MgRbScSe3 (space group P21/m, monoclinic) was studied in r2SCAN+rVV10, where its average volume per atom equals 28.4 Å^3/atom.
Al2CV3 (space group P4132, cubic) was studied in r²SCAN, where its V 3d projected DOS at the Fermi level (states/eV per V atom) equals 0.90, its Al 3p projected DOS at the Fermi level (states/eV per Al atom) equals 0.089 and its C 2p projected DOS at the Fermi level (states/eV per C atom) equals 0.059.
Within r2SCAN+rVV10, MgZnF4 (space group C2/m) is found to have a conduction-band mass along the layers of 0.51 m₀, a density of states effective mass for electrons of 0.54 m₀, a N_C (300 K) of 1e+19 cm^-3, a hole effective mass of 3.8 m₀, a hole mass m_h along the layers of 2.8 m₀ and a hole density-of-states effective mass of 8.1 m₀.
Nb3Ta6Zn (space group P21/m, monoclinic) was studied in r²SCAN, where its V_zz at the Zn nucleus equals 0.68 ×10²¹ V/m², its Zn-site field-gradient asymmetry parameter equals 0.09, its modulus of the zinc nuclear quadrupole coupling e²Qq/h equals 2.00 MHz and its Zn NQR frequency ν_NQR (highest line) equals 0.600 MHz.
C15H20Cl2SiZr (space group P-1, triclinic) was studied in r2SCAN+rVV10 shifted to the HSE06 gap, where its principal refractive index at 589 nm (23° from b) equals 1.80, its refractive index at 44° from [001] at a wavelength of 589 nm equals 1.80 and its refractive index at 46° from [001] at a wavelength of 589 nm equals 1.81.
AmBr6Na3 (space group R3, rhombohedral) was studied in HSE06, where its calculated smallest valence-to-conduction band separation at the same k-point equals 2.59 eV.
Within r2SCAN+U, AmCrO6Sr2 (space group P21/c, monoclinic) is found to have a hole effective mass along b of 6.2 m₀, a hole mass 24° off the bc-plane normal of 7.0 m₀ and a m_h* at 5° from [10−1] of 7.5 m₀.
Within r2SCAN+rVV10, Cl4F2Tl2U (space group C2/m, monoclinic) is found to have a net magnetization of 0.00 μB/atom.
Within HSE06, As2O6TiZn (space group Cm, monoclinic) is found to have a calculated E_gap of 4.15 eV.
Within r²SCAN, CoInPaS3 (space group Cmcm, orthorhombic) is found to have a ΔH_f of -1.12 eV/atom.
121Sb Mössbauer spectroscopy of Br2O5Sb4 (space group P21/c, monoclinic) was studied in r²SCAN, where its ⟨δ⟩ relative to InSb equals -5.20 mm/s.
Within r2SCAN shifted to the HSE06 gap, Ba4O12Pu3Zn (space group P-1, triclinic) is found to have a principal refractive index at 589 nm (53° from b) of 2.12, a refractive index at 46° from [001] at a wavelength of 589 nm of 2.30 and a 589 nm refractive index along an indicatrix axis inclined at 44° to a of 2.32.
Within r²SCAN, NbRh6Sc (space group Fm-3m, cubic) (remark: metallic, and in good metals electrons carry most of the heat) is found to have a K/μ of 1.83, a longitudinal sound velocity v_L of 6.21 km s⁻¹, a S-wave velocity V_S of 3.49 km s⁻¹, a mean sound velocity v_m of 3.88 km s⁻¹, a Debye temperature T_D of 473 K and a κ_ph,min of 1.2 W/(m·K).
Within r²SCAN, Al3Ge4Sr2 (space group Cmce, orthorhombic) is found to have a mean net atomic charge of Sr from Bader analysis of 1.32 e, a mean net atomic charge of Al from Bader analysis of 1.28 e and a mean net atomic charge of Ge from Bader analysis of -1.62 e.
Within r²SCAN, Pt9ScZr2 (space group P4/mmm, tetragonal) is found to have a reflectivity at 450 nm of 61 %, a reflectivity at 550 nm of 56 %, a reflectivity at 633 nm of 58 % and a reflectivity at 650 nm of 59 %.
Within r2SCAN+U, Am2CrO7Sb (space group Imma, orthorhombic) is found to have an average volume per atom of 12.7 Å^3/atom.
Within r²SCAN, Co3Ir6Ni2 (space group P-1, triclinic) is found to have an average Bader volume of Co of 9.9 Å^3, an average Bader volume of Ni of 10.1 Å^3 and an average Bader volume of Ir of 15.3 Å^3.
Within HSE06, trirutile NiO6Ta2 is found to have a calculated E_gap of 4.42 eV.
FeGe4La2Mn3 (space group P-4m2, tetragonal) was studied in r²SCAN, where its bulk elastic modulus equals 82 GPa.
C8H2O4Cl4 (space group P21/c) was studied in r²SCAN, where its band gap E_g neglecting spin-orbit coupling (r2SCAN) equals 3.35 eV.
Within r²SCAN, Co6IrNi3 (space group P21/m, monoclinic) is found to have a net magnetization of 1.41 μB/atom.
Within r²SCAN, BaMg2Pt3 (space group P6/mmm, hexagonal) is found to have a calculated E_gap of 0.00 eV.
Within r²SCAN, PdRu4Sc5 (space group P4/mmm, tetragonal) is found to have an absorption cross section per unit volume of a small sphere in water from 400 to 700 nm of 16 μm²/μm³ and an absorption cross section per unit volume of a small sphere in water from 700 to 1350 nm of 8.3 μm²/μm³.
Within r²SCAN, Co4NiIr4 (space group I4/mmm) is found to have a D_calc of 15.8 g/cc.
B2Ta2W (space group P4/mbm, tetragonal) was studied in r²SCAN, where its plasma energy ħω_p equals 3.20 eV, its RMS Fermi velocity equals 5.07 ×10⁵ m/s, its ρλ equals 25.7 ×10⁻¹⁶ Ω m², its minimum plasma frequency equals 2.94 eV, its plasma frequency along the direction where it is highest equals 3.67 eV and its ρλ along the most favorable axis equals 18.7 ×10⁻¹⁶ Ω m².
AgZnZr2 (space group P4mm, tetragonal) was studied in r²SCAN, where its plasma energy ħω_p equals 3.81 eV, its RMS Fermi velocity equals 4.81 ×10⁵ m/s, its ρλ equals 18.5 ×10⁻¹⁶ Ω m², its minimum plasma frequency equals 3.76 eV, its plasma frequency along the direction where it is highest equals 3.90 eV and its ρλ along the most favorable axis equals 17.9 ×10⁻¹⁶ Ω m².
237Np Mössbauer spectroscopy of Na3NpSe6Sn2 (space group C2/m, monoclinic) was studied in r2SCAN+rVV10, where its Np isomer shift δ (vs. NpAl2) equals -2 mm/s.
HfS (space group I41md, tetragonal) was studied in HSE06, where its calculated smallest valence-to-conduction band separation at the same k-point equals 0.44 eV, its calculated E_g (with SOC) equals 0.15 eV and its calculated minimum vertical band gap in the presence of SOC equals 0.19 eV.
Within r2SCAN+U, GeMnO12S3 (space group R3c, rhombohedral) is found to have a K/μ of 2.06, a longitudinal sound velocity v_L of 5.90 km s⁻¹, a S-wave velocity V_S of 3.20 km s⁻¹, a mean sound velocity v_m of 3.57 km s⁻¹, a Debye temperature T_D of 454 K and a κ_ph,min of 1.2 W/(m·K).
Within r²SCAN, Ga2InSc5 (space group I4/mcm, tetragonal) is found to have a ΔH_f of -0.57 eV/atom.
Within r2SCAN+rVV10, Ag3Te4TiTl (space group P-43m, cubic) is found to have a density of states effective mass for electrons of 5.8 m₀, a N_C (300 K) of 3.5e+20 cm^-3, an energy separation between the two lowest conduction bands of 0.17 eV, a hole effective mass of 0.64 m₀, a hole density-of-states effective mass of 2.0 m₀ and a N_v at 300 K of 7.2e+19 cm^-3.
Within r²SCAN, AuO2Sc (space group P63/mmc, hexagonal) is found to have a shear modulus of 44.1 GPa, an elastic modulus (E) of 121 GPa, a negative ratio of transverse to axial strain of 0.37, a D_calc of 8.24 g/cc, a modulus of hydrostatic compression of 142 GPa and a universal anisotropy index A^U of 3.5.